DFT results

Task: estimate the transition-state theory on optB88-vdW//r²SCAN+rVV10 (no better than guessing on published processes) result for the initial uptake of MoO2Cl2 after the inhibitor dichlorodimethylsilane (100 Pa; a full layer wherever it stays) on uncovered W(110) vs. NH₂/NH-terminated amorphous Si₃N₄ (4.3 and 4.3 per nm² respectively) (precursor partial pressure 10 Pa) (remark: r2SCAN+rVV10 missed its lab check on sticking probabilities; first steps on ideal surfaces, not a film's selectivity; one patch of a glass that a learned potential made; the slab has a lower form; this approach missed its lab check on selectivity; uptake on W(110) may be too high).
Answer: log10 of the uptake rate on W(110) over that on Si3N4 (250 °C) 10.4, log10 of the uptake rate on W(110) over that on Si3N4 (400 °C) 9.4 and log10 of the uptake rate on W(110) over that on Si3N4 (550 °C) 8.6